First-principles data

the (001) Lu$_{2}$Pt surface (space group Pnma) (slab thickness = 12.7 Å) was studied in vdW-DF-C09 (remark: doubtful: it includes the strain energy of another functional's geometry), where its surface energy equals 1.53 J/m².
Sc$_{4}$AgAuHgAl (space group C2/m) was studied in DFT-r2SCAN, where its formation energy equals -0.54 eV per atom.
Within SCAN+rVV10, NdH2O2Cl (space group P21/m) is found to have a largest spin moment on one atom of 2.623 μB.
the (100) Zr$_{4}$NS surface (space group I4$_{1}$md) (slab thickness = 7.9 Å) was studied in DFT-PBEsol, where its surface energy equals 1.72 J/m².
Within LDA+SOC, substitutional As on the Si site (AsSi) (site 2 of 2) in Ti$_{4}$Pt$_{4}$GeSi$_{3}$ (space group I$\bar{4}$2m) (on 1 of 6 sublattice sites) is found to have a calculated widest gap near the Fermi level of 0.755 eV and a calculated gap between filled and empty levels of 0.000 eV.
MnCoPtGa (space group F$\bar{4}$3m) was studied in PET-OMat-S (machine-learned potential) (remark: without LO-TO splitting), where its highest zone-center phonon frequency equals 232 cm⁻¹.
Substitutional vanadium on the Pt site (next to 3 Se and 3 Te) in a sheet of Pt$_{3}$Se$_{4}$Te$_{2}$ (on 1 of 9 sublattice sites) was studied in MS2 (remark: doubtful), where its ionization potential equals 5.02 eV.
Substitutional Cl on the I site (ClI) (next to 2 Mg and 1 Sr) in a sheet of SrMg$_{2}$I$_{6}$ (on 1 of 18 sublattice sites) was studied in DFT-PBEsol, where its ionization potential equals 6.46 eV.
Within DFT-HSE06, neutral Se on the Te site (SeTe) in Hg$_{4}$Se$_{3}$Te (space group Pmn2$_{1}$) (periodic cell with 32 atoms) is found to have a calculated widest gap near the Fermi level of 0.247 eV and a calculated gap between filled and empty levels of 0.247 eV.
Within DFT-HSE06, a 2D slab of WOF$_{3}$ (space group Cmcm) (1-layer) is found to have a work function of 5.39 eV.
Bi substituting for Sn in HfSnS4 (space group C2/m) (1 in 6) was studied in optPBE-vdW (remark: doubtful: it includes the strain energy of another functional's geometry), where its substitution energy equals 0.76 eV.
Within r2SCAN+rVV10, a sheet of GeSb2Te4 (space group Pbam) (1 layer) is found to have an electron affinity of 3.81 eV.
Within DFT-HSE06, substitutional Mo on the Ru site (MoRu) in SrRuIrSi$_{2}$ (space group I$\bar{4}$m2) (on 1 of 5 sublattice sites) is found to have a density of states within about 0.4 eV of the Fermi level of 0.303 states/eV per atom.
Within DFT-PBEsol, BaPtGe (space group P2$_{1}$3) is found to have a calculated band gap of 0.00 eV.
the (11$\bar{2}$0) BaPdP surface (space group P$\bar{6}$m2) (slab thickness = 4.2 Å) was studied in PBEsol+DMFT, where its largest lasting moment of a d shell in the paramagnet equals 0.043 μB, its largest instantaneous moment of a d shell equals 0.652 μB and its mass enhancement of the quasiparticles equals 1.021.
Within PET-MAD-S 1.6 (machine-learned potential), the (100) Lu$_{2}$TlF$_{7}$ surface (space group Cmmm) (slab thickness = 10.3 Å) is found to have a surface energy of 0.47 J/m².